First-principles data

Formula, Space group, Functional, Remark, Voigt–Reuss–Hill shear modulus [GPa], Young's modulus E in the Hill approximation [GPa], Elastic stiffness constant C11 [GPa], Elastic stiffness constant C12 [GPa], Elastic stiffness constant C13 [GPa], Elastic stiffness constant C33 [GPa]
Ca2MnS3, P-3m1, MACE-MPA-0 (machine-learned potential), not the ground state, 35.43, 89.81, 109.7, 43.28, 40.51, 111.0